First-principles data

HSE06 run on tetragonal Cd4ZnSeTe4 (#119) (remark: without LO-TO splitting) finished: maximum zone-center phonon frequency (no LO-TO splitting) = 183 cm-1
PET-OMat-S (machine-learned potential) run on orthorhombic Hf2PdSi2 (#71) (remark: without LO-TO splitting) finished: maximum zone-center phonon frequency (no LO-TO splitting) = 436 cm-1
PET-OMAD-S+D3(BJ) (machine-learned potential) run on N3Cl (Cmc21), at 8 GPa (remark: without LO-TO splitting) finished: maximum zone-center phonon frequency (no LO-TO splitting) = 2224 cm-1
PBEsol run on tetragonal AuZn4 (#139) (remark: without LO-TO splitting) finished: maximum zone-center phonon frequency (no LO-TO splitting) = 192 cm-1